formula & space group & case & theory & remark & result \\
\hline
Mo(HI)(NH)I$_{2}$* dissociation to Mo(NH)I$_{2}$* + HI* on β-Mo$_{2}$N(001) (Mo/N termination) & - & - & RPBE//rev-vdW-DF2 & this method puts whole depositions too far uphill; a bond is so stretched that an adsorbate may be little more than its pieces; the program warned about an electronic state & ΔE of reaction with adsorbates at infinite separation -0.27 eV \\
InGaZnO$_{4}$ (indium gallium zinc oxide) & P2/m, #10 & $\mathrm{Os_{Ga}}$, Ga and Zn ordered in rows, charge +3, spin 1, about Cs symmetry, nucleus: Ga with 4 O at 1.83 to 1.93 Å, 3.28 Å from the atom with the most spin & PBEsol on HSE06 geometries & the isotropic part lacks core polarization & gallium-69 contact hyperfine constant 29.4 MHz; dipolar hyperfine coupling T(⁶⁹Ga) (A∥ = A$_{iso}$ + 2T) 1.70 MHz \\
*CCHCHCHC → *CHCHC + *CHC on the Si-terminated (110) facet of Mo$_{3}$Si & - & - & harmonic transition-state theory on optB88-vdW//rev-vdW-DF2 & the same calculation in rev-vdW-DF2 missed its lab check on barriers & log₁₀ of the forward rate constant k$_{f}$ (s⁻¹) at 200 °C -0.5; log₁₀ of the forward rate constant k$_{f}$ (s⁻¹) at 300 °C 1.8; log₁₀ of the forward rate constant k$_{f}$ (s⁻¹) at 400 °C 3.4; log10(k$_{rev}$/s⁻¹) at 300 °C, per site at unit coverages 2.1 \\
cubic yttrium(III) oxide & Ia$\bar{3}$, #206 & $\mathrm{Ti_{i}}$, atoms exchanged with reservoirs of the pure elements & r²SCAN with HSE06 band edges & a lower state may be missing; an unsure finite-size correction; not checked against measurements & defect formation energy at mid-gap 0.35 eV; most stable charge state with the Fermi level at midgap 3 e \\
gaseous AlH3(NCMe) & - & name: (acetonitrile)trihydridoaluminium & binary-encounter-Bethe (BEB) theory on Hartree-Fock orbitals with an ωB97M-V threshold & not checked against measurements & total electron ionization cross section at 10 eV 0.154 Å²; total electron ionization cross section at 12 eV 1.07 Å²; total electron ionization cross section at 15 eV 2.43 Å²; total electron ionization cross section at 20 eV 4.76 Å²; total electron ionization cross section at 30 eV 8.00 Å²; total electron ionization cross section at 50 eV 10.2 Å² \\
Si(100)-(2×1), with one H on each dimer atom & - & - & HSE06+D3(BJ)//r²SCAN+rVV10 & a thin slab's edges, which may be those of its other face & valence band maximum relative to the vacuum level -5.43 eV; conduction band minimum relative to the vacuum level -3.59 eV \\
extra indium atom in a borosilicate glass with four B to 15 Si atoms & - & electron chemical potential at midgap & r²SCAN+rVV10 on r²SCAN geometries & not checked against measurements; the glass is a bond-switching model & energetically favored charge state 1 e \\
aqueous cleavage of the Sn-O bond of Sn(OH)3-OGa(OH)2(H2O) (a cluster model of an oxide of In, Ga, Zn or Sn, such as IGZO or ITO) by OH⁻ & - & 3 additional explicit water molecules, 1 M etchant, hydrolysis & PBE0-D3(BJ)/SMD//B3LYP-D4 & this method missed its lab check; the change with temperature is unreliable; the metal has fewer neighbors than in many solids, so may react far more easily than its film; the metal may hold too few waters; ωB97M-V's barriers on metals are below measured ones; forms with a further bridge, which can be much lower, were left out & log10(k$_{Eyring}$/s⁻¹) per bond at 80 °C with 1 mol/L etchant 6.4 \\
gas-phase dissociation BCl2(Me-amd)⁺ → BCl(Me-amd) + Cl⁺ & - & Me-amd: N,N'-dimethylacetamidinato & ωB97M-V//ωB97X-D3(BJ) & not checked against measurements & dissociation energy (T = 0 K) 9.15 eV \\
amorphous Ga-Zn-O with Ga:Zn = 5:1 & - & Ga atom (bonded to 4 O; 3.27 Å from the defect) at an O vacancy holding two H (charge +2; as one H on metal and a hydroxyl; the missing O was bonded to 2 Ga and 2 Zn; nearest metals Ga at 1.8 Å, Zn at 2.2 Å, Ga at 2.3 Å, Zn at 2.5 Å and Ga at 3.2 Å) & r2SCAN & not checked against measurements; a learned potential made the glass; without the cell's charged background, about 0.2 eV higher per unit of positive charge; with the core hole its sign may differ & Ga 1s BE shift (initial state only) vs. mean Ga BE of the defect-free film 0.58 eV; Ga 1s binding energy shift without final-state effects, relative to the same atom in the absence of the defect 0.27 eV \\
N-substituted o-ZrO$_{2}$ (Pca2₁, polar) with N on 3.12% of anion sites and compensating vacancies on 1.56% of O sites & - & monodomain (001) film under -2% biaxial epitaxial strain, Zr$_{32}$O$_{61}$N$_{2}$ cell, long axis along 1, polarization (relative to fluorite) along 3 & PBEsol & not checked against measurements & elastic constant C$_{44}$ 79 GPa; elastic constant C$_{55}$ 89 GPa; elastic constant C$_{66}$ 127 GPa \\
low quartz (silicon dioxide) & - & $\mathrm{Pt_{i}}$, charge +1, spin 1/2, about C2 symmetry, nucleus: Si with 4 O at 1.59 to 1.67 Å, 2.78 Å from the atom with the most spin, mean of 2 alike & HSE06 & - & N↑ − N↓ in the atom's Voronoi cell -0.001 electrons; spin-up minus spin-down p occupation in the atom's PAW sphere -0.001 electrons \\